Calculated properties

1. LaCu3Ge2 (P63/mmc, hexagonal), (10-10) surface, 10.6 Å film: vdW-DF3-opt1 (remark: doubtful: it includes the strain energy of another functional's geometry) E_surf 1.5 J m⁻²
2. Cd5S4Te (I-4m2), (100) surface, 8.5 Å film: GGA-PBEsol E_surf 0.4 J m⁻²